Computed values

Within r2SCAN, an O atom (bonded to 2 In and 2 Zn; 3.02 Å from the defect) at interstitial H (charge +1; as a hydroxyl; nearest metals Zn at 2.4 Å, Zn at 2.5 Å, In at 2.6 Å, Zn at 2.6 Å and Zn at 3.0 Å) in amorphous InZnO_x (In/Zn = 2/1) (remark: not checked against measurements; a learned potential made the glass; without the cell's charged background, about 0.2 eV higher per unit of positive charge; with the core hole its sign may differ) is found to have an initial-state O 1s binding-energy shift (relative to its element's mean in the defect-free film) of 0.27 eV and an initial-state O 1s binding-energy shift (relative to the same atom without the defect) of -0.03 eV.
Within r2SCAN, an O atom (bonded to 3 In and 1 Zn; 3.28 Å from the defect) at interstitial H (charge +1; as a hydroxyl; nearest metals Zn at 2.4 Å, Zn at 2.4 Å, In at 2.5 Å, In at 2.6 Å and In at 2.7 Å) in amorphous In-Ga-Zn oxide (In:Ga:Zn = 2:1:3) (remark: not checked against measurements; a learned potential made the glass; without the cell's charged background, about 0.2 eV higher per unit of positive charge; with the core hole its sign may differ) is found to have an initial-state O 1s binding-energy shift (relative to its element's mean in the defect-free film) of 0.22 eV and an initial-state O 1s binding-energy shift (relative to the same atom without the defect) of 0.14 eV.
An O atom (bonded to 1 Ga and 2 Zn; 3.13 Å from the defect) at an O vacancy (charge 0; the missing O was bonded to 2 Ga and 1 Zn; nearest metals Ga at 1.5 Å, Ga at 1.6 Å, Zn at 1.6 Å, Zn at 3.7 Å and Ga at 3.8 Å) in amorphous Ga-Zn oxide (Ga:Zn = 2:1) was studied in r2SCAN (remark: not checked against measurements; a learned potential made the glass; with the core hole its sign may differ), where its initial-state O 1s binding-energy shift (relative to its element's mean in the defect-free film) equals -0.34 eV and its initial-state O 1s binding-energy shift (relative to the same atom without the defect) equals 0.04 eV.
Within r2SCAN, an O atom (bonded to 2 In and 2 Ga; 3.91 Å from the defect) at an O vacancy (charge +2; the missing O was bonded to 3 In; nearest metals In at 2.2 Å, In at 2.3 Å, In at 2.5 Å, In at 3.4 Å and In at 3.4 Å) in amorphous InGaO_x (In/Ga = 2/1) (remark: not checked against measurements; a learned potential made the glass; without the cell's charged background, about 0.2 eV higher per unit of positive charge; with the core hole its sign may differ) is found to have an initial-state O 1s binding-energy shift (relative to its element's mean in the defect-free film) of 0.85 eV and an initial-state O 1s binding-energy shift (relative to the same atom without the defect) of -0.01 eV.
Within r2SCAN, an O atom (bonded to 3 Ga; 2.50 Å from the defect) at an O vacancy (charge +2; the missing O was bonded to 3 Ga; nearest metals Ga at 1.8 Å, Ga at 2.0 Å, Ga at 2.4 Å, Ga at 3.2 Å and Ga at 3.2 Å) in amorphous Ga-Zn oxide (Ga:Zn = 5:1) (remark: not checked against measurements; a learned potential made the glass; without the cell's charged background, about 0.2 eV higher per unit of positive charge; with the core hole its sign may differ) is found to have an initial-state O 1s binding-energy shift (relative to its element's mean in the defect-free film) of 0.19 eV and an initial-state O 1s binding-energy shift (relative to the same atom without the defect) of 0.40 eV.
Within r2SCAN, an O atom (bonded to 1 In, 1 Ga and 1 Zn; 3.37 Å from the defect) at interstitial H (charge -1; as a hydroxyl; nearest metals Zn at 2.5 Å, Zn at 2.6 Å, In at 2.8 Å, Ga at 2.9 Å and Zn at 3.1 Å) in low-density amorphous InGaZnO4 (5.24 g/cm³) (remark: not checked against measurements; a learned potential made the glass; the structure isn't a minimum in HSE06; metals trap two of the electrons, and in HSE06 such forms are almost never as stable as charge +1; without the cell's charged background, about 0.2 eV higher per unit of positive charge; with the core hole its sign may differ) is found to have an initial-state O 1s binding-energy shift (relative to its element's mean in the defect-free film) of -0.30 eV and an initial-state O 1s binding-energy shift (relative to the same atom without the defect) of -0.31 eV.